Simulation summary

crystal, system, functional, remark, quadrupole coupling C_Q of ⁷¹Ga [MHz], field-gradient asymmetry η
a-InGaO (In:Ga = 1:2), "Ga atom (bonded to 4 O; to 5 O without the defect; 2.22 Å from the defect) at an O vacancy holding one H (charge +1; as H on metal; the missing O was bonded to 1 In and 3 Ga; nearest metals Ga at 1.9 Å, Ga at 1.9 Å, Ga at 2.2 Å, In at 2.3 Å and Ga at 3.4 Å)", r2SCAN, "such values missed their lab check; a learned potential made the glass; the sign means little, as η is near 1", -19.9, 0.94